Calculated properties

- a-InGaZnO₄ (low density, 4.75 g/cc), O atom (neighbours Zn at 1.84 Å (which has 3 O), Ga at 1.86 Å (4 O), Zn at 2.00 Å (4 O)), quenched structure 8, no defects, broadening of 1 eV, energy axis shifted so the ZnO peak matches experiment: r2SCAN with a full core hole (remark: not checked against measurements; a learned potential made the glass) O K-edge XAS peak cross-section (1st of 4 peaks) 1.00 Mb, O K-edge absorption cross section at the 2nd of 4 peaks 0.80 Mb, oxygen K-edge X-ray absorption cross section at peak 3 of 4 0.39 Mb, maximum cross-section of the 4th of 4 peaks in the O K-edge absorption spectrum 0.40 Mb